Simulation summary

At the MN15 level, SrSnSeS in Cm, No. 8 (remark: doubtful: it includes the strain energy of another functional's geometry) shows an enthalpy of mixing ΔH_mix from the Cm end members SrSnS₂ and SrSnSe₂ of 8.006 meV/atom. According to HSE06, ordered SrSnSe₁.₅S₀.₅ in Cm, No. 8 has an enthalpy of mixing ΔH_mix from the Cm end members SrSnS₂ and SrSnSe₂ of -3.056 meV/atom.